DFT results

When Hf on La's site next to Y on La's site in hexagonal La2O3 [P-3m1] (charge +1, on the O site with 4 La at 2.37 to 2.45 Å) is calculated with r2SCAN meta-GGA, the average Bader charge of 2 O atoms 5.4 Å from the defect center is -1.39 e and the Bader charge on a single O atom at 6.4 Å from the defect centre is -1.38 e. When an O atom (in C7H9MgO3; bonded to 2 O) of the adsorbed product of the step O-Mg(EtCp)* + O3 → O-Mg(EtCpO3)* (earlier: Mg(EtCp)2 binds at O-H and loses EtCp as EtCpH) on α-cristobalite SiO₂(101) surface with 4.9 single silanol groups per nm² (areal coverage of 0.61 per square nanometer) is calculated with r2SCAN on r2SCAN+rVV10 geometries (remark: the product may have lower forms), the Bader atomic charge q(O) in the electronic ground state is -0.07 e. We ran r2SCAN on r2SCAN+rVV10 geometries on an O atom (in BClHO; bonded to H and B; donating an H bond to O) of the adsorbed product of the step O-BCl2* + H2O → O-BCl(OH)* + HCl (earlier: BCl3 binds at O-H and loses Cl as HCl) on InGaZnO₄ (amorphous, 6.9 surface OH per nm²) (areal coverage of 0.86 per square nanometer) (remark: one small patch, and a learned potential made the glass; the surface is metastable, as it has a lower form; the product may have lower forms) and found that its Bader atomic charge q(O) in the electronic ground state is -1.49 e, its Q_Bader of O (final state, incl. core-hole charge) is -1.08 e and its change in adsorbate Bader electron population from the ground state to the core-hole state (overestimates electron transfer) is 0.20. When a silver interstitial in alpha-aluminum oxide [R3̄c] (charge +1, atom: O with 4 Al at 1.89 to 2.12 Å and 1 Ag at 2.18 Å, 2.2 Å from the defect) is calculated with r2SCAN meta-GGA (remark: metastable, as the same atoms form a lower defect), the ground-state q_Bader(O) is -1.60 e and the Bader charge difference Δq of O (defective minus pristine crystal) is 0.07 e.